First-principles data

- NbW3S8 (space group Pmm2): LAK average DOS within approximately ±0.4 eV of the Fermi level 0.207 states/eV per atom
- spinel MgTi₂O₄, -2.4% biaxial strain in (001), no Poisson relaxation: GGA-PBE average DOS within approximately ±0.4 eV of the Fermi level 0.544 states/eV per atom, E_strain 14.44 meV/atom, average of the two in-plane principal stresses (tension taken as positive) -9.467 GPa
- GeSiCSn (space group P3m1, #156): rev-vdW-DF2 average DOS within approximately ±0.4 eV of the Fermi level 0.301 states/eV per atom
- CoAgCuAl (space group I-4m2, #119), biaxially strained by +2% in the (001) plane: GGA-PBE average DOS within approximately ±0.4 eV of the Fermi level 0.844 states/eV per atom, highest spin magnetic moment among all atomic sites 1.118 μB
- PtCrO₂ (space group C2/m, #12), -1.5% axial strain in the [001] direction: GGA-PBE average DOS within approximately ±0.4 eV of the Fermi level 0.174 states/eV per atom, highest spin magnetic moment among all atomic sites 2.684 μB, E_strain 3.050 meV/atom, stress along the uniaxial loading direction (positive for tension) -5.593 GPa
- PdAu4Cu3Sn4 (space group C2/m): LDA average DOS within approximately ±0.4 eV of the Fermi level 0.319 states/eV per atom
- Mo3NbS8 (space group Pmm2): LDA average DOS within approximately ±0.4 eV of the Fermi level 0.241 states/eV per atom
- Zr₃Hf₂Se₁₀ (space group I4/mmm, #139), P = 1.5 GPa: GGA-PBE (remark: doubtful) average DOS within approximately ±0.4 eV of the Fermi level 0.411 states/eV per atom
- Fe₂PCl (space group P4mm, #99), using the Mn₂PCl cell parameters: LDA average DOS within approximately ±0.4 eV of the Fermi level 0.723 states/eV per atom, highest spin magnetic moment among all atomic sites 0.000 μB
- Ba₃TaTi₂O₉ (space group P4/mmm, #123), -3% axial strain in the [100] direction: GGA-PBE (remark: doubtful) average DOS within approximately ±0.4 eV of the Fermi level 0.190 states/eV per atom, spin polarization ratio near the Fermi energy 11.89 %
- W₃NbS₇Se (space group P3m1, #156), biaxially strained by +1% in the (0001) plane: optB88-vdW (remark: doubtful) average DOS within approximately ±0.4 eV of the Fermi level 0.194 states/eV per atom
- FePt₃Ni₂ (space group Pmmm, #47), biaxially strained by +1.5% in the (001) plane: GGA-PBE (remark: doubtful) average DOS within approximately ±0.4 eV of the Fermi level 1.234 states/eV per atom, spin polarization ratio near the Fermi energy -43.09 %, highest spin magnetic moment among all atomic sites 3.038 μB, E_strain 7.054 meV/atom
- W₃VO₈ (space group C2/m, #12): SCAN average DOS within approximately ±0.4 eV of the Fermi level 0.420 states/eV per atom
- Ti₂CoNi₃Si₆ (space group Amm2, #38), +1% axial strain in the [001] direction: GGA-PBE average DOS within approximately ±0.4 eV of the Fermi level 0.322 states/eV per atom
- AuNiS2 (space group R-3m), on the lattice of AuCrS2: PW91 average DOS within approximately ±0.4 eV of the Fermi level 0.618 states/eV per atom
- Ga₂AlN₂As (space group P3m1, #156): PBE+D3(BJ) average DOS within approximately ±0.4 eV of the Fermi level 0.152 states/eV per atom